DFT results

| Crystal | Space group | Functional | Result |
|---|---|---|---|
| Zn₃Te₂Se | Cc | r2SCAN+rVV10 | electron occupation of the 3d subshell per zinc atom 10; mean energy of the filled zinc 3d states measured from the valence band edge -6.83 eV; electron occupation of the 5s subshell per tellurium atom 1.9; mean energy of the filled tellurium 5s states measured from the valence band edge -11.12 eV; electron occupation of the 5p subshell per tellurium atom 5.1; mean energy of the filled tellurium 5p states measured from the valence band edge -2.37 eV |
| Na₂SH₂Se | Pmc2₁ | r2SCAN | minimum H–S interatomic distance 1.35 Å; minimum H–Se interatomic distance 1.47 Å; minimum Na–S interatomic distance 2.81 Å |